First-principles data

| Compound | Case | Method | Remark | Bader charge transfer from defect to electrode, in electrons gained by the electrode | Bader partial charge of Nb [e] |
|---|---|---|---|---|---|
| niobium on hafnium's site in a stack of monoclinic HfO$_2$(010) sandwiched between TiN(001) electrodes with 3.7 more oxygen atoms per nm² | 2.9 Å from the electrode's outermost atomic layer at interface 1, bonded to 6 O, 9.4×10¹³ cm⁻² | LAK | one site in one model | 0.41 | 2.89 |